Simulation summary

Si2 Te1 (space group Cmcm) by r2SCAN+D4 => modulus of rigidity (G) 21 GPa, tensile modulus 52 GPa
NaCl-type mercury polonide by r2SCAN+rVV10 => modulus of rigidity (G) 17 GPa, tensile modulus 46 GPa
LiPr4Ga12 (space group Im-3m) by DFT-r2SCAN => modulus of rigidity (G) 36 GPa, tensile modulus 90 GPa
KSiAsTe (space group Pca21) by DFT-r2SCAN => modulus of rigidity (G) 14 GPa, tensile modulus 35 GPa
Ag2Zn2ThSiO4(AsO4)2 (space group C2/c) by DFT-r2SCAN => modulus of rigidity (G) 31 GPa, tensile modulus 85 GPa
As6 F46 Nd2 Xe5 (space group C2/m) by r2SCAN+rVV10 => modulus of rigidity (G) 6 GPa, tensile modulus 17 GPa
CoSiSe (space group P21/c) by r2SCAN+rVV10 => modulus of rigidity (G) 98 GPa, tensile modulus 238 GPa
Mg2 Zn1 (space group Pnnm) by DFT-r2SCAN => modulus of rigidity (G) 14 GPa, tensile modulus 39 GPa
Cu4 Sr1 Zn2 (space group P2_1/c) by DFT-r2SCAN => modulus of rigidity (G) 29 GPa, tensile modulus 77 GPa
Pd1 Po1 (space group P6_3/mmc) by DFT-r2SCAN => modulus of rigidity (G) 24 GPa, tensile modulus 65 GPa
PbZr2SnSe6 (space group R-3) by DFT-r2SCAN => modulus of rigidity (G) 20 GPa, tensile modulus 50 GPa
TbCoIn5 (space group P4/mmm) by DFT-r2SCAN => modulus of rigidity (G) 42 GPa, tensile modulus 106 GPa
In2 Se2 Te1 (space group I4_1md) by r2SCAN+rVV10 => modulus of rigidity (G) 12 GPa, tensile modulus 29 GPa
LiCa4GaAs4 (space group P21) by DFT-r2SCAN => modulus of rigidity (G) 31 GPa, tensile modulus 75 GPa
La3 O14 Pr1 Sn4 (space group R-3m) by DFT-r2SCAN => modulus of rigidity (G) 87 GPa, tensile modulus 224 GPa
Mn2 O6 Pd1 (space group P-31m) by r2SCAN+U => modulus of rigidity (G) 133 GPa, tensile modulus 334 GPa
In1 Se1 Sn2 Te2 (space group Imm2) by DFT-r2SCAN => modulus of rigidity (G) 17 GPa, tensile modulus 43 GPa
Al1 Ni1 Si1 (space group P4_2/mmc) by DFT-r2SCAN => modulus of rigidity (G) 79 GPa, tensile modulus 202 GPa
Pt1 Sb2 Sr1 (space group Cmcm) by r2SCAN+rVV10 => modulus of rigidity (G) 23 GPa, tensile modulus 62 GPa
silver nitrate (space group R3c) by r2SCAN+rVV10 => modulus of rigidity (G) 8 GPa, tensile modulus 23 GPa
Co1 Ni1 Pt1 (space group P3_112) by DFT-r2SCAN => modulus of rigidity (G) 91 GPa, tensile modulus 240 GPa
Fe2RuTe3Se3 (space group P212121) by r2SCAN+rVV10 => modulus of rigidity (G) 93 GPa, tensile modulus 221 GPa
Cr1 Li3 O8 P2 (space group C2/m) by r2SCAN+U => modulus of rigidity (G) 63 GPa, tensile modulus 158 GPa
Ag4 Al4 Ba1 (space group I422) by DFT-r2SCAN => modulus of rigidity (G) 35 GPa, tensile modulus 91 GPa